First-principles data

Task: estimate the ωB97X-D3(BJ) result for gaseous InMe2(iPr-amd)⁺ (doublet, cation of: (N,N'-diisopropylacetamidinato)dimethylindium).
Answer: Hirshfeld charge on In 0.61 e, Hirshfeld charge per methyl ligand -0.11 e, Hirshfeld charge summed over the N,N'-diisopropylacetamidinato ligand 0.62 e, unpaired spin population on indium from Hirshfeld analysis 0.01, Hirshfeld spin population on each methyl ligand 0 and Hirshfeld spin population on the N,N'-diisopropylacetamidinato ligand 0.99

Q: What does DFT-r2SCAN give for aluminium arsenide (AlAs) (F-43m, no. 216) (tensile loading in the [211] direction, uniaxial stress state)?
A: The Young's modulus E in the linear elastic regime is 118 GPa.

Q: What does ωB97M-V//ωB97X-D3(BJ) give for gaseous AsMe2(NEtMe) (name: (ethylmethylamino)dimethylarsine)?
A: The N 2p AO contribution to the ionized MO (vertical ionization) is 68 %, the C 2p AO contribution to the ionized MO (vertical ionization) is 14 %, the H 1s AO contribution to the ionized MO (vertical ionization) is 11 % and the rms radius of the orbital vacated by ionization without geometry relaxation is 1.7 Å.

Task: estimate the optB88-vdW//rev-vdW-DF2 result for the reaction Al(CH3)* → Al* + CH3* on Al-terminated Al3Ta(110) precovered with 17.2 Al per nm² (surface cell area 1.4 nm²) (remark: this method puts whole depositions too far uphill; the surface itself rearranges).
Answer: reaction energy for separately adsorbed reactants and products 0.38 eV